DFT results

Compound  Space group  System  Method  Volume [Å³/atom]
Te3MoO12  R-3  -0.5% biaxial strain in the (0001) plane  optB88-vdW  12.9